Simulation summary

reaction of RhCl(CO)₂ with PH₃ to form Rh(PH₂)(CO)₂ and HCl in the gas phase; collision-limit rate theory on r²SCAN-D4//ωB97X-D3(BJ) (remark: the same calculation in ωB97M-V missed its lab check on rates; no saddle was found, and the real rate may be far lower; the pair may be trapped as a complex); log10 of an upper limit on the rate constant (cm³ molecule⁻¹ s⁻¹) at 100 °C in the high-pressure limit: -14.8; log10 of an upper limit on the rate constant (cm³ molecule⁻¹ s⁻¹) at 200 °C in the high-pressure limit: -13.6; log10 of an upper limit on the rate constant (cm³ molecule⁻¹ s⁻¹) at 300 °C in the high-pressure limit: -12.9; log10 of an upper limit on the rate constant (cm³ molecule⁻¹ s⁻¹) at 400 °C in the high-pressure limit: -12.3
2H-tungsten diselenide, tantalum incorporated on the tungsten sublattice complexed with nitrogen incorporated on the selenium sublattice, 2H polytype, at the measured lattice, charge 0, Cs symmetry, local vibrational mode: the highest of 4; RPBE; harmonic wavenumber ν̃: 596 cm-1
stibnite antimony sulfide [Pnma, No. 62], interstitial cobalt atom; DFT-HSE06; nearest-neighbour Co–S distance, charge state +2: 2.30 Å; nearest-neighbour Co–S distance, charge state 0: 2.28 Å; nearest-neighbour Co–S distance, charge state -5: 2.17 Å
MoCl₄(ads) → MoCl₃(ads) + Cl(ads) on Mo(321) at a Si precoverage of 5.4 nm⁻², in-plane cell area 1.11 nm²; harmonic transition-state theory on optB88-vdW//rev-vdW-DF2 (remark: the same calculation in rev-vdW-DF2 missed its lab check on clean surfaces' barriers; it may split as it lands; may be too fast, as any rise to the separated fragments isn't counted); lg(k_fwd/s⁻¹) at 200 °C: 12.4; lg(k_fwd/s⁻¹) at 300 °C: 12.4; lg(k_fwd/s⁻¹) at 400 °C: 12.5